tetragonal ordered Mg0.5Hg0.5Se (space group P-4m2), under biaxial strain of +2.4% in the (001) plane / PET-OMat-S (machine-learned potential) (remark: without LO-TO splitting) / maximum zone-center phonon frequency (no LO-TO splitting): 261 cm-1
monoclinic Al2InGa2As5 (aluminum indium gallium arsenide) (space group Cm) / PET-OMAD-S+D3(BJ) (machine-learned potential) (remark: without LO-TO splitting) / maximum zone-center phonon frequency (no LO-TO splitting): 362 cm-1
monoclinic CaAsPN4 (space group Cc) / PBEsol (remark: without LO-TO splitting) / maximum zone-center phonon frequency (no LO-TO splitting): 1028 cm-1
Mo4W5 (space group P-3m1), +4.5% shear strain between [1-100] and [0001] / HSE06 (remark: without LO-TO splitting) / maximum zone-center phonon frequency (no LO-TO splitting): 276 cm-1
Mg2VTaN4 (space group P2/m) / PBEsol (remark: without LO-TO splitting) / maximum zone-center phonon frequency (no LO-TO splitting): 694 cm-1
ZrRhPdAg (space group Pmmm) / HSE06 (remark: without LO-TO splitting) / maximum zone-center phonon frequency (no LO-TO splitting): 216 cm-1
monoclinic MoTiSiGe3 (space group C2) / PET-MAD-S 1.6 (machine-learned potential) (remark: without LO-TO splitting) / maximum zone-center phonon frequency (no LO-TO splitting): 337 cm-1
Ti2Mg (space group Cmcm), on the lattice of Ti2In / PBEsol (remark: without LO-TO splitting) / maximum zone-center phonon frequency (no LO-TO splitting): 317 cm-1